Computed values

Calculations on Ti2CrN3 in Immm with DFT-PBEsol yield a density of states N(E) averaged over approximately EF ± 0.2 eV of 0.370 states/eV per atom, a spin polarisation in the vicinity of the Fermi level of -19.13 % and a max. atomic spin moment ms of 1.965 Bohr magnetons.
With DFT-PBE, we obtain for ZrTaWN3 in P3m1 (at 20 GPa) an atomic volume of 10 Å3/atom.
Calculations on RuCo2NiSi8 in P2/m (under biaxial strain of -3.6% in the (100) plane, other dimensions fixed) with GFN1-xTB (tight binding) yield a strain energy of 41.38 meV atom⁻¹ and a mean in-plane stress (negative in compression) of -14.00 GPa.
With DFT-r2SCAN, we obtain for purple plague (AuAl2) in Fm-3m a length of lattice vector a of 6.005 angstrom, a density ρ of 7.698 g cm⁻³ and an avg. NN distance rNN of 2.600 angstrom. As measured, it has a = 6.01 Å (fluorite type) and a density of 7.5 g/cm³ (C1).
Calculations on Sr2ZrSnO6 in Amm2 with MACE-MPA-0 (machine-learned potential) yield a bulk modulus of 134 GPa.
With DFT-PBEsol, we obtain for T′-lanthanum cuprate (+3.6% axial strain along [110] at fixed cross-section) a calculated band gap of 0.0 eV.
Calculations on niobium subcarbide (Nb2C) in P-3m1 with DFT-r2SCAN yield a density of states N(E) averaged over approximately EF ± 0.2 eV of 0.346 states/eV per atom and an average band velocity magnitude at EF of 3.203 10⁵ m/s.
Calculations on hexagonal diamond Si in P63/mmc (-2.25% biaxial strain in the (0001) plane, other dimensions held) with SCC-DFTB (tight binding) yield a lowest optical-branch frequency at the BZ center (negative for an imaginary mode) of 121.4 cm-1.